## orthorhombic Ta2Ir2AlSb (Fdd2, #43), neutral antisite Ta on the Al sublattice (TaAl), 24-atom cell, from the pure elements
TPSS results
remark: doubtful: it includes the strain energy of another functional's geometry
formation energy: 3.2 eV

## cubic Ra2YMoO6 (Fm-3m, #225)
r2SCAN results
lattice constant a: 8.475 Å
density: 7.997 g/cm³
mean distance to the nearest neighbour: 2.210 Å
shortest distance between two atoms: 1.977 Å

## monoclinic AgBi2S3F(010) (P21/m, #11), 5.9 Å film
HSE06 results
theoretical smallest direct gap: 1.711 eV

## Zr3SeS (Cmcm)
r2SCAN results
volume: 21 Å³ per atom

## vacancy-ordered double perovskite Cs2TeBr6(111), 6.3 Å film
LDA results
electron affinity: 3.9 eV

## CrB-type ZrSi, substitutional Cd on the Zr site (CdZr), 8.33% Cd
HSEsol results
density of states within about 0.4 eV of the Fermi level: 0.301 states/eV per atom

## Zr5AgSn3 (P63/mcm), Au substituting for Ag, 1 in 4
PBEsol results
substitution energy: -0.8 eV

## monoclinic Hf2Zr2FeNiAs2 (Pm, #6)
r2SCAN+rVV10 results
volume: 17 Å³ per atom

## Sn5BiSe6 (C2/m)
r2SCAN results
density of states within about 0.4 eV of the Fermi level: 0.320 states/eV per atom

## rhombohedral CdSnCl6 (R-3, #148), neutral native Cd interstitial (Cd_i), 32-atom cell
r2SCAN results
largest shift of a host atom: 0.622 Å

## triclinic RbBi2Br7(110) (P-1, #2), 12.7 Å film
HSE06 results
theoretical smallest direct gap: 3.182 eV

## rhombohedral Ce3Rh2 (R-3, #148)
SOGGA results
remark: doubtful: it includes the strain energy of another functional's geometry
formation energy: -0.4 eV per atom

## monoclinic Ba2Ge2As3P (C2, #5)
r2SCAN results
transverse speed of sound in a polycrystal: 2.056 km/s
elastic Debye temperature: 225.5 K

## Au5Cu (Cmmm), (010) surface, 12.2 Å film
PET-OMat-S (machine-learned potential) results
surface energy: 0.8 J/m²

## LaYIrGa, (010) film, about 10 Å thick (on the ordered crystal's own axes), with Sn for the outermost Ga
r2SCAN results
density of states within about 0.2 eV of the Fermi level: 0.710 states/eV per atom

## tetragonal Ca3Ag2Zn(101) (P4/mmm, #123), 6.9 Å film
PBEsol results
surface energy: 0.9 J/m²

## rhombohedral Pt3Zn2(10-11) (R-3m, #166), 9.7 Å film
r2SCAN results
work function: 4.9 eV

## monoclinic BaSbAs2 (C2/m, #12), substitutional Bi on the Sb site (BiSb), 1 in 8
PET-MAD-S 1.6 (machine-learned potential) results
substitution energy: 0.2 eV

## cubic MnCu3Te4 (P-43m, #215), neutral missing Cu atom (VCu), 32-atom cell, from the pure elements
r2SCAN results
remark: doubtful
formation energy: 1.1 eV

## tetragonal Ti8Co5Ir3 (I4/mmm, #139)
vdW-DF-cx results
theoretical band gap: 0.0 eV

## rhombohedral Nb2Mo3 (R-3m, #166)
PBEsol results
lowest optical phonon at the zone centre (negative if imaginary): 199.3 cm⁻¹

## FrK2Au3Bi2 (R-3m)
PET-MAD-S 1.6 (machine-learned potential) results
elastic constant C44: 14.22 GPa
Poisson's ratio (Hill average): 0.284
longitudinal speed of sound in a polycrystal: 2.012 km/s
transverse speed of sound in a polycrystal: 1.105 km/s
elastic Debye temperature: 112.9 K

## rhombohedral BaMgPdZn (R3m, #160), neutral native Pd interstitial (Pd_i), 32-atom cell, from the pure elements
vdW-DF3-opt2 results
remark: doubtful: it includes the strain energy of another functional's geometry
formation energy: -0.2 eV

## monoclinic BaNb2O6(010) (C2/m, #12), 7.8 Å film
r2SCAN results
surface energy: 0.7 J/m²